[hybrid DFT (HSE06)] rhombohedral MgPb3SnTe5 in R3m: electron effective mass = 0.15 mₑ